First-principles data

We ran r²SCAN+U on HoMnO3 (P63cm) and found that its mean Bader basin volume V<sub>Bader</sub> of Ho is 12.5 Å3, its mean Bader basin volume V<sub>Bader</sub> of Mn is 9.3 Å3 and its mean Bader basin volume V<sub>Bader</sub> of O is 13.2 Å3.
We ran r²SCAN on Zr5VFe4 (P4/mmm) and found that its mean Bader basin volume V<sub>Bader</sub> of Zr is 15.1 Å3, its mean Bader basin volume V<sub>Bader</sub> of V is 18.9 Å3 and its mean Bader basin volume V<sub>Bader</sub> of Fe is 18.5 Å3.
We ran r²SCAN+U on Cu3B2P2O9(HPO4)(OH)2 (Cc) and found that its mean Bader basin volume V<sub>Bader</sub> of Cu is 9.6 Å3, its mean Bader basin volume V<sub>Bader</sub> of H is 1.6 Å3, its mean Bader basin volume V<sub>Bader</sub> of B is 1.1 Å3, its mean Bader basin volume V<sub>Bader</sub> of P is 2.7 Å3 and its mean Bader basin volume V<sub>Bader</sub> of O is 13.7 Å3.
We ran r²SCAN+rVV10 on KMgAlSb<sub>2</sub> (#12) and found that its mean Bader basin volume V<sub>Bader</sub> of K is 24.1 Å3, its mean Bader basin volume V<sub>Bader</sub> of Mg is 7.2 Å3, its mean Bader basin volume V<sub>Bader</sub> of Al is 12.0 Å3 and its mean Bader basin volume V<sub>Bader</sub> of Sb is 55.9 Å3.
When V<sub>12</sub>MnAl<sub>3</sub> (#47) is calculated with r²SCAN, the mean Bader basin volume V<sub>Bader</sub> of V is 13.0 Å3, the mean Bader basin volume V<sub>Bader</sub> of Mn is 16.1 Å3 and the mean Bader basin volume V<sub>Bader</sub> of Al is 14.7 Å3.
We ran r²SCAN on tricalcium diborate (#58) and found that its mean Bader basin volume V<sub>Bader</sub> of Ca is 12.1 Å3, its mean Bader basin volume V<sub>Bader</sub> of B is 1.5 Å3 and its mean Bader basin volume V<sub>Bader</sub> of O is 16.1 Å3.
We ran r²SCAN+rVV10 on Cs<sub>2</sub>Sr<sub>2</sub>BiP (#99) and found that its mean Bader basin volume V<sub>Bader</sub> of Cs is 45.4 Å3, its mean Bader basin volume V<sub>Bader</sub> of Sr is 22.9 Å3, its mean Bader basin volume V<sub>Bader</sub> of Bi is 67.3 Å3 and its mean Bader basin volume V<sub>Bader</sub> of P is 55.0 Å3.
When HoPtGe<sub>2</sub> (#71) is calculated with r²SCAN, the mean Bader basin volume V<sub>Bader</sub> of Ho is 16.4 Å3, the mean Bader basin volume V<sub>Bader</sub> of Pt is 23.0 Å3 and the mean Bader basin volume V<sub>Bader</sub> of Ge is 18.5 Å3.
When Ag2MgSiSe4 (I-42m) is calculated with r²SCAN+rVV10, the mean Bader basin volume V<sub>Bader</sub> of Ag is 23.4 Å3, the mean Bader basin volume V<sub>Bader</sub> of Mg is 7.2 Å3, the mean Bader basin volume V<sub>Bader</sub> of Si is 8.7 Å3 and the mean Bader basin volume V<sub>Bader</sub> of Se is 33.9 Å3.
When CsTlMo<sub>2</sub>O<sub>8</sub> (#164) is calculated with r²SCAN, the mean Bader basin volume V<sub>Bader</sub> of Cs is 36.2 Å3, the mean Bader basin volume V<sub>Bader</sub> of Tl is 15.2 Å3, the mean Bader basin volume V<sub>Bader</sub> of Mo is 11.7 Å3 and the mean Bader basin volume V<sub>Bader</sub> of O is 19.2 Å3.
When C12H25Cl3CuN4 (R3) is calculated with r²SCAN+rVV10, the mean Bader basin volume V<sub>Bader</sub> of N is 8.7 Å3, the mean Bader basin volume V<sub>Bader</sub> of H is 5.8 Å3, the mean Bader basin volume V<sub>Bader</sub> of Cu is 11.4 Å3, the mean Bader basin volume V<sub>Bader</sub> of C is 7.8 Å3 and the mean Bader basin volume V<sub>Bader</sub> of Cl is 31.3 Å3.
When AgZn<sub>6</sub>Ga<sub>5</sub> (#47) is calculated with r²SCAN, the mean Bader basin volume V<sub>Bader</sub> of Ag is 17.8 Å3, the mean Bader basin volume V<sub>Bader</sub> of Zn is 15.6 Å3 and the mean Bader basin volume V<sub>Bader</sub> of Ga is 17.7 Å3.
When CaPtCuSi<sub>2</sub> (#119) is calculated with r²SCAN, the mean Bader basin volume V<sub>Bader</sub> of Ca is 12.8 Å3, the mean Bader basin volume V<sub>Bader</sub> of Pt is 24.2 Å3, the mean Bader basin volume V<sub>Bader</sub> of Cu is 14.2 Å3 and the mean Bader basin volume V<sub>Bader</sub> of Si is 16.3 Å3.
We ran r²SCAN+rVV10 on NiMnTeS (#160) and found that its mean Bader basin volume V<sub>Bader</sub> of Ni is 13.0 Å3, its mean Bader basin volume V<sub>Bader</sub> of Mn is 12.0 Å3, its mean Bader basin volume V<sub>Bader</sub> of Te is 30.9 Å3 and its mean Bader basin volume V<sub>Bader</sub> of S is 26.4 Å3.
We ran r²SCAN on ZnIn<sub>5</sub> (#12) and found that its mean Bader basin volume V<sub>Bader</sub> of Zn is 19.4 Å3 and its mean Bader basin volume V<sub>Bader</sub> of In is 25.5 Å3.
We ran r²SCAN on MnNi<sub>14</sub>As (#123) and found that its mean Bader basin volume V<sub>Bader</sub> of Mn is 10.0 Å3, its mean Bader basin volume V<sub>Bader</sub> of Ni is 10.7 Å3 and its mean Bader basin volume V<sub>Bader</sub> of As is 13.9 Å3.
When Zr<sub>12</sub>Zn<sub>3</sub>In (#123) is calculated with r²SCAN, the mean Bader basin volume V<sub>Bader</sub> of Zr is 19.8 Å3, the mean Bader basin volume V<sub>Bader</sub> of Zn is 23.1 Å3 and the mean Bader basin volume V<sub>Bader</sub> of In is 28.1 Å3.
We ran r²SCAN on ZrTi<sub>3</sub>Zn (#2) and found that its mean Bader basin volume V<sub>Bader</sub> of Zr is 19.6 Å3, its mean Bader basin volume V<sub>Bader</sub> of Ti is 16.4 Å3 and its mean Bader basin volume V<sub>Bader</sub> of Zn is 20.2 Å3.
We ran r²SCAN+rVV10 on V<sub>2</sub>Te (#129) and found that its mean Bader basin volume V<sub>Bader</sub> of V is 13.0 Å3 and its mean Bader basin volume V<sub>Bader</sub> of Te is 28.9 Å3.
We ran r²SCAN on Li<sub>3</sub>PaHf<sub>2</sub>Se<sub>6</sub> (#12) and found that its mean Bader basin volume V<sub>Bader</sub> of Li is 3.9 Å3, its mean Bader basin volume V<sub>Bader</sub> of Pa is 21.1 Å3, its mean Bader basin volume V<sub>Bader</sub> of Hf is 14.8 Å3 and its mean Bader basin volume V<sub>Bader</sub> of Se is 31.9 Å3.
When Y2MgNi2 (P4/mbm) is calculated with r²SCAN, the mean Bader basin volume V<sub>Bader</sub> of Y is 17.0 Å3, the mean Bader basin volume V<sub>Bader</sub> of Mg is 12.7 Å3 and the mean Bader basin volume V<sub>Bader</sub> of Ni is 27.1 Å3.
When LiMn(HPO<sub>4</sub>)<sub>2</sub> (#18) is calculated with r²SCAN+U, the mean Bader basin volume V<sub>Bader</sub> of Li is 3.3 Å3, the mean Bader basin volume V<sub>Bader</sub> of Mn is 8.0 Å3, the mean Bader basin volume V<sub>Bader</sub> of H is 1.2 Å3, the mean Bader basin volume V<sub>Bader</sub> of P is 2.8 Å3 and the mean Bader basin volume V<sub>Bader</sub> of O is 15.1 Å3.
We ran r²SCAN on ZrNiPdGa (#216) and found that its mean Bader basin volume V<sub>Bader</sub> of Zr is 12.9 Å3, its mean Bader basin volume V<sub>Bader</sub> of Ni is 14.9 Å3, its mean Bader basin volume V<sub>Bader</sub> of Pd is 18.6 Å3 and its mean Bader basin volume V<sub>Bader</sub> of Ga is 14.8 Å3.
We ran r²SCAN on Hf<sub>3</sub>GaC (#63) and found that its mean Bader basin volume V<sub>Bader</sub> of Hf is 15.5 Å3, its mean Bader basin volume V<sub>Bader</sub> of Ga is 23.9 Å3 and its mean Bader basin volume V<sub>Bader</sub> of C is 14.2 Å3.